DFT results

Q: What does DFT (PBEsol) give for cubic CoPdAs (No. 216) (in the unit cell of RuPdAs)?
A: The DOS near E_F (about ±0.2 eV) is 0.888 states/eV per atom, the mean magnitude of the group velocity on the Fermi surface is 2.910 10⁵ m/s and the maximum local spin moment is 0.050 Bohr magnetons.